DFT results

| compound | case | method | remark | O 1s XPS binding energy referred to the vacuum level of the surface before adsorption and calibrated to a single measured peak [eV] | O 1s CLS relative to the substrate component [eV] |
|---|---|---|---|---|---|
| (101) surface of α-cristobalite SiO2 with a single-silanol density of 4.9 nm⁻² | surface O atom (bonded to Si, and to Mo of the adsorbate; 0.5 Å below the adsorbate-free surface's top heavy atom) beside the adsorbed product of the step O-MoCl4* + NH3 → O-MoCl3(NH2)* + HCl (earlier: MoCl5 binds at O-H and loses Cl as HCl), at a coverage of 0.61/nm² | HSE06 ΔSCF on r2SCAN+rVV10 geometries | its lab check passed, but had no case like this; the product may have lower forms | 538.34 | 0.39 |